With r²SCAN on r²SCAN+rVV10 geometries, we obtain for a surface Ir atom (bonded to 9 Ir, and to Cl and Mo of the adsorbate; 1.1 Å below the adsorbate-free surface's top heavy atom) beside reacted MoCl5 (split into Cl4Mo (on Ir and O) and Cl (on Ir)) on (111) surface of iridium with 25% of its fcc hollows occupied by oxygen in a 2×2 superstructure (adsorbed at a surface density of 0.98 × 10¹⁴ per cm²) (remark: other products may be lower) an atoms-in-molecules (AIM) charge on Ir in the ground state of 0.02 e and a Bader charge of Ir with the core hole (hole charge included) of -0.13 e.